{"compound": "Mn2Rh3Sb", "space_group": "P-3m1", "system": "(10-10) surface, 7.5 Å film", "method": "HSE06", "calculated band-gap energy [eV]": 0.00}